DFT results

the study of a defect (r2SCAN, against HSE06's band edges) predicts that Fe on Ga's site in SrGa2O4 in P21/c has a defect formation energy at mid-gap under the most favorable growth conditions of 0.28 eV. r2SCAN predicts that the U-Au-Ga compound U2Au3Ga in C2/c, No. 15 has a net magnetization of 0.0 Bohr magnetons per atom. r2SCAN gives the La-Pd compound LaPd12 in I4/mmm, No. 139 a net magnetization of 0.0 Bohr magnetons per atom. r2SCAN, against HSE06's band edges gives a Ni_i center in monoclinic HfO2 a donor CTL below the CB minimum of 1.73 eV and a deepest defect energy level (above the VBM or below the CBM, whichever is closer) of 2.70 eV. r2SCAN+rVV10 predicts that La5SbTe4 in I4/mmm, No. 139 has a theoretical density of 6.49 g cm⁻³, a ΔE vs. competing phases of 6 meV/atom, an E_coh per atom of 5.19 eV per atom and a DOS at EF of 0.62 per eV per atom. r2SCAN gives Sr23RhHf4O32 (strontium rhodium hafnium oxide) in Amm2, No. 38 a net magnetization of 0.0 Bohr magnetons per atom. r2SCAN+rVV10 gives the (100) surface of Sb2Te2S in Pnma an ionization potential of 4.8 eV. a learned potential (on structures that it relaxed and DFT didn't) predicts that HfNb3C4 (hafnium niobium carbide) in Pm-3m, No. 221 (ion: H, by: interstitial, directions: 1) has a ML-potential diffusion barrier for interstitial hydrogen along the most favourable path of 0.46 eV. the study of doping limits (r2SCAN, against HSE06's band edges) gives Cd2Ti3O8 (cadmium titanium oxide) in C2/m, No. 12 an n-type pinning energy below the CBM of 0.31 eV and an EF − EV at the p-type doping limit of 1.67 eV. rev-vdW-DF2 predicts that BaSnF4 in P4/nmm has a calculated minimum direct band gap of 3.65 eV. HSE06 predicts that Ba6Mo3SeO18 in R3, No. 146 has a calculated band gap with SOC of 4.32 eV, a theoretical density of 5.94 g cm⁻³ and a ΔE vs. competing phases of 51 meV/atom. r2SCAN+rVV10 gives Hg7Cd8OsTe8S8 in P1, No. 1 an atomic volume of 29 Å³ per atom.